DFT results

| Crystal | Symmetry | Theory | Remark | Ru Frenkel defect formation energy per pair, non-interacting limit [eV] |
|---|---|---|---|---|
| Ru | P6₃/mmc | GGA-PBEsol | not checked against measurements | 11.68 |